Calculated properties

1. TiReSi (P-62m), crystal structure from r2SCAN: PBEsol + Boltzmann transport with a constant mean free path (remark: the same calculation in r2SCAN missed its lab check; so anisotropic that a polycrystal's value can lie far from the mean) ordinary low-field Hall coefficient RH for B ∥ a at 295 K (negative for electrons) 13.8 ×10⁻¹⁰ m³/C, ordinary weak-field Hall coefficient at 295 K with the field along the c axis (negative for electron-like carriers) 26.0 ×10⁻¹⁰ m³/C, orientation-averaged normal Hall coefficient at 295 K (low field, negative for n-type conduction) 17.9 ×10⁻¹⁰ m³/C
2. F-doped InGaZnO₄ (R3m, 2.78% of O sites substituted, 1.4×10²¹ cm⁻³), crystal with Ga and Zn in separate layers, periodic array of neutral dopants, site beside 1 Ga and 3 Zn, at the undoped r2SCAN lattice, site symmetry m, no spin-orbit coupling: HSE06 on r2SCAN geometries (remark: this method missed its lab check; another form is close in energy, and other methods may prefer it) Burstein–Moss shift ΔEBM (undoped host, rigid bands, same electron concentration) 1.341 eV, optical effective mass of the undoped host in the rigid-band approximation at the same electron concentration 0.455 m_e, unscreened Drude plasma frequency of the pure host with equivalent rigid-band electron doping 2.03 eV
3. an adlayer of acac on Ru(10-15), 1.35 nm² cell, acac: acetylacetonate: rev-vdW-DF2 work function Φ at 0.7 nm⁻² 4.62 eV, average Bader charge per adsorbate at a coverage of 0.7 nm⁻² -0.77 e, work function Φ at 1.5 nm⁻² 4.44 eV, average Bader charge per adsorbate at a coverage of 1.5 nm⁻² -0.80 e, work function Φ at 2.2 nm⁻² 4.09 eV, average Bader charge per adsorbate at a coverage of 2.2 nm⁻² -0.81 e
4. decomposition of Ti(CH₃)₂* into Ti(CH₃)* + CH₃* on the Si-terminated (021) facet of TiSi₂ in the C49 structure (cell axes a < c < b): optB88-vdW//rev-vdW-DF2 (remark: the same calculation in rev-vdW-DF2 missed its lab check; a bond is so stretched that an adsorbate may be little more than its pieces; the path may not begin at the reactant's pose; DFT didn't follow the whole path) activation energy from the adsorbed reactant 0.15 eV
5. interstitially incorporated Cu in amorphous SiO₂, charge +2 e, most stable site in each amorphous cell, cell-averaged: r2SCAN meta-GGA (remark: a learned potential made the glass) net Bader charge of Cu 1.27 e, net spin magnetization 1 Bohr magnetons
6. AlN(10-10), with one NH2 on each top Al and one H on each top N, band of the rock of CH3 bonded to Si (the highest in wavenumber of 3 such; 3 modes per cell) at the reacting site after the step N-H* + SiMe3(NMe2) → N-SiMe3* + HNMe2, 0.9 nm² cell: rev-vdW-DF2 (remark: not checked against measurements; the product may have lower forms) integrated IR absorption intensity per cell, polarised along the surface normal 9.2 km/mol
7. non-crystalline HfO₂ carrying 6.7 OH per nm² of surface, intact adsorbed H2O2, coverage 0.84 × 10¹⁴ cm⁻²: r2SCAN on r2SCAN+rVV10 geometries (remark: one small patch, and a learned potential made the glass) E_vac(with adsorbate) − E_vac(without adsorbate) 0.09 eV
8. amorphous La2O3, reaction La-O + HF → La-F + H-O of one molecule with one La-O bond, at one 2.48 Å bond picked as typical, with the attacked La bonded to 7 O, and the leaving O to 4 La at angles of 93°, 98° and 103° to the bond, in the product: r2SCAN+rVV10 (remark: a learned potential made the glass; other bonds change too; the molecule falls apart with no barrier; the attacked bond doesn't fully break) partial charge of the attacked lanthanum from Bader analysis 2.10 e, QTAIM charge of the leaving O atom -1.37 e, net Bader charge on the reacting molecule's F -0.83 e, net Bader charge on the transferring H 0.63 e
9. zinc-blende GeSi, Au dopant on a Si site, ordered structure, -1 charge state, electron-phonon scattering neglected: HSE06 (partly with r2SCAN force constants) + T-matrix and Boltzmann transport (remark: the same calculation in r2SCAN missed its lab check on dopants that give free carriers; rough, as its electronic state depends on the k-points; the real, disordered material conducts heat much less well; the force constants are rough) lattice thermal conductivity at room temperature for a defect concentration of 1 × 10¹⁷ cm⁻³ 129 W m-1 K-1, phonon heat conductivity for 1 × 10¹⁸ defects per cubic centimetre at room temperature 108 W m-1 K-1, 300 K lattice thermal conductivity at a defect density of 1E19 cm-3 68.0 W m-1 K-1, κ_latt(300 K) at a defect concentration of 1×10²⁰ cm⁻³ 27.5 W m-1 K-1
10. Cu (Fm-3m), Mg substituting for Cu at an intrinsic stacking fault (ISF) on (111): r2SCAN meta-GGA net atomic charge of Mg from Bader analysis, site nearest the fault plane 1.59 e, nearest-neighbour distance of Mg at the site closest to the fault plane 2.576 Å, magnesium Bader net charge away from the fault (bulk-like site) 1.59 e, dNN(Mg) far from the fault 2.574 Å, relaxation volume at a bulk-like site far from the fault plane 5.4 Å^3
11. defect-free O site near the all-amorphous interface of Al₂O₃ on InGaZnO₄, 0.7 Å into the amorphous InGaZnO4 from interface 2, total charge +1, reaction: O-H → H on another O, sought towards the channel's middle: r2SCAN meta-GGA (remark: one path at one site in one model; the products have a lower arrangement; only H's modes are counted; not checked against measurements) change in forward barrier height due to zero-point energy, for hydrogen -0.137 eV, ZPE correction to Ea,fwd with D in place of H -0.097 eV, zero-point energy correction to the reverse barrier for hydrogen -0.129 eV, zero-point correction to the reverse barrier with deuterium -0.091 eV, ΔZPE of reaction for H -0.008 eV, difference in zero-point energy between products and reactants, with deuterium -0.006 eV
12. non-crystalline SiO₂ with 4.1 surface OH groups per square nanometer, reaction O-H* + MoCl5 → O-MoCl4* + HCl at a full inhibitor layer of 2,2,6,6-tetramethyl-3,5-heptanedione (enol) (bound by Hthd + OH* → C11H19O2* + H2O; 1.4 per nm²), 1.45 nm² slab cell, gas phase at 10 Pa: transition-state theory on HSE06-D3(BJ)//r2SCAN+rVV10 (remark: not checked against measurements; one patch of a glass that a learned potential made; the reference layer relaxed to a lower form; the slab has a lower form; with estimated vibrations) log10 of the site-normalized net reaction rate in s⁻¹ at 250 °C, with competing channels neglected -4.8, log10 of the site-normalized net reaction rate in s⁻¹ at 400 °C, with competing channels neglected -4.1, log10 of the site-normalized net reaction rate in s⁻¹ at 550 °C, with competing channels neglected -3.6